| Crystal | Symmetry | System | Theory | Remark | Result |
|---|---|---|---|---|---|
| diamond cubic Si | Fd-3m | Ni on Si's site | r2SCAN, against HSE06's band edges | - | acceptor level position above Ev 0.82 eV; deepest defect transition level, from the nearer of the VBM and CBM 0.33 eV |
| MgIn2Se4 | R-3m | - | HSE06 hybrid DFT | - | theoretical Eg (direct) 1.22 eV; theoretical energy gap including spin-orbit interaction 1.08 eV |
| rhombohedral Al4CdAs4S | #160 | neutral sulfur vacancy (V_S) | r2SCAN+rVV10 | - | net magnetic moment of the vacancy supercell relative to the pristine supercell 0.00 μB |
| tetragonal YbCs2Cl4 | #139 | - | r2SCAN+rVV10 | - | ΔEf -2.53 eV per atom |
| orthorhombic TaPd23Sr8O32 (101) | #44 | - | r2SCAN meta-GGA | - | surface energy σ 1.42 J/m2 |
| HfTaN2 | Pbcm | - | r2SCAN meta-GGA | - | theoretical VBM–CBM gap 0.00 eV |
| rhombohedral YbNaSe2 | #166 | - | r2SCAN+rVV10 | - | bulk modulus B 43 GPa |
| Pd6Au2Al | C2/m | (310) surface | RPBE | on (310), next to Al and Pd | dissociation barrier of adsorbed O2 (RPBE) 0.082 eV; ETS for O2 dissociation in RPBE -0.57 eV; dissociative chemisorption energy of O2 with fragments on neighbouring sites at the RPBE level -2.67 eV |
| orthorhombic Sn2CuCoSc2 | #26 | - | DFT-LDA | - | magnetization M 0.00 μ_B/atom |
| orthorhombic RhHfSi (112) | #62 | - | r2SCAN meta-GGA | - | surface energy σ 2.13 J/m2 |
| gamma-magnesium orthogermanate | - | - | r2SCAN, without spin-orbit coupling, over all directions | - | me* 0.36 m0 |
| monoclinic CrAgP2Se6 | #5 | - | r2SCAN+rVV10 | - | density 4.95 g/cc; energy relative to the most stable decomposition products -42 meV/atom; cohesive energy of the solid 3.37 eV per atom |
| rhombohedral TbTlSe2 | #166 | - | HSE06 hybrid DFT | 4f levels left out | theoretical VBM–CBM gap 1.74 eV |
| monoclinic ordered Sc0.125Al0.875N | #8 | - | r2SCAN+rVV10 | - | ΔEf -1.66 eV per atom |
| rhombohedral AlCdAsTe | #160 | - | r2SCAN+rVV10 | - | density 5.09 g/cc; energy relative to the most stable decomposition products 114 meV/atom; cohesive energy of the solid 3.11 eV per atom |
| trigonal WInO4 | #164 | - | r2SCAN meta-GGA | - | G-modulus 17 GPa; modulus of elasticity 45 GPa |
| L12 Pt3Sc | - | - | r2SCAN with the RPA's correction | - | RPA-corrected average energy of a set of vacancies 2.11 eV |
| Zr8C4O3 | C2/m | interstitial N | r2SCAN meta-GGA | with one O atom pushed out of its site | excess volume of the cell with one added N atom over the pristine cell 0.2 Å^3 |
| CaZn2Sb2 | P-3m1 | - | r2SCAN meta-GGA | - | ΔEf -0.57 eV per atom |
| rhombohedral Sn23Rh36Sc (0001) | #146 | - | r2SCAN meta-GGA | - | surface energy σ 1.20 J/m2 |
| orthorhombic Be15CaSe8S8 | #42 | - | r2SCANh | - | atomic volume 16.6 Å3/atom |
| half-Heusler TiPdSn | F-43m | - | r2SCAN meta-GGA | another defect is cheaper | minimum anti-site pair energy 3.53 eV |
| Al15Si8SbSe8 | C2 | temperature: 300, carriers: holes, doping: 19 | r2SCAN meta-GGA | - | AMSET hole mobility along the second-best axis at 300 K 24 cm²/(V s); fraction of hole scattering due to polar phonons in the pure crystal at 300 K 81 %; inverse hole lifetime due to polar phonons in the impurity-free crystal at 300 K 37.7 per ps; AMSET-calculated mobility at 300 K for a hole concentration of 10¹⁹ cm⁻³ 29 cm²/(V s); AMSET electrical conductivity at 300 K for a hole concentration of 10¹⁹ cm⁻³ 47 S/cm; p-type PF_max (AMSET, best axis, 300 K) 15.3 μW/(cm K²) |
| monoclinic K2Se2O7 | #15 | gap: G0W0, wavelength: 589, thickness: 500 | r2SCAN+rVV10 with independent particles and G0W0's gap, at long wavelengths | - | independent-particle refractive index in the long-wavelength limit 1.60; zero-frequency birefringence at the independent-particle level 0.017 |